* Cu1 O1 (No. 160), +1.6% (0001) biaxial strain: DFT (PBEsol) calculated electronic band gap 0.00 eV
* Ba4 Co1 Ga8 Ni3 (No. 8): hybrid DFT (HSE06) calculated electronic band gap 0.00 eV
* Co2 Fe5 Ni1 (No. 160), +3.6% equibiaxial strain in (0001), other strain components zero: DFT (PBEsol) calculated electronic band gap 0.00 eV
* C1 Ge1 Si1 (No. 109): DFT (PBEsol) calculated electronic band gap 0.00 eV
* Mg2LiAlTe4 (I-42m): GW (G₀W₀@r2SCAN) calculated electronic band gap 3.87 eV
* B2 Ga2 P3 Sb1 (No. 160), fixed Al₂B₂P₃Sb cell: hybrid DFT (HSE06) calculated electronic band gap 1.28 eV
* As2 Ca1 Ge1 (No. 122): DFT (PBEsol) calculated electronic band gap 0.20 eV
* Cd3 Mg1 Te4 (No. 115): DFT (r2SCAN) calculated electronic band gap 1.54 eV
* thortveitite-type Zn₂V₂O₇, -4.5% equibiaxial strain in (001), other strain components zero: HSEsol calculated electronic band gap 3.62 eV
* Mg4 Sn3 (No. 71), shear strain of +1.8% between the [100] and [010] directions: hybrid DFT (HSE06) calculated electronic band gap 0.00 eV
* RbNa2VO4 (I-42m), on the lattice of KNa2VO4: hybrid DFT (HSE06) calculated electronic band gap 5.61 eV
* Ca2AlCrF10 (P-1), at 6 GPa: AM05 calculated electronic band gap 1.79 eV
* Na2 Se2 Sr1 (No. 164), +2% equibiaxial strain in (112̄0), other strain components zero: r2SCAN0 calculated electronic band gap 4.19 eV
* Ag1 Bi3 Ca2 Ni4 (No. 115): r2SCAN+rVV10 calculated electronic band gap 0.00 eV
* H4 Mn1 N1 S6 Sb3 (No. 146), fixed H₄MnAs₃NS₆ cell: DFT (r2SCAN) calculated electronic band gap 1.22 eV
* Br2 Cl4 K2 Mn1 (No. 139), ε_[001] = +2.4%, uniaxial: evGW0@r2SCAN calculated electronic band gap 3.27 eV
* Cd2SnS3 (C2/c): vdW-DF3-opt2 calculated electronic band gap 0.00 eV
* Cd2 Hg2 S3 Se3 Zn2 (No. 1), P1 atomic arrangement with 50% mixed pairs: hybrid DFT (HSE06) calculated electronic band gap 1.17 eV
* La4 O11 Ta2 (No. 2): DFT (PBEsol) calculated electronic band gap 3.27 eV
* Bi2 Pd1 U1 (No. 129): hybrid DFT (HSE06) calculated electronic band gap 0.00 eV
* Au2 Cu1 Sn3 (No. 167): hybrid DFT (HSE06) calculated electronic band gap 0.00 eV
* V2MoWS8 (Pmm2), on the lattice of Ta2MoWS8: r2SCAN+rVV10 calculated electronic band gap 0.00 eV
* Ag1 Cl6 K1 Mn1 (No. 149): HISS calculated electronic band gap 1.87 eV
* B5AlN4P2 (R3), +1% biaxial strain in the (0001) plane: hybrid DFT (HSE06) calculated electronic band gap 3.39 eV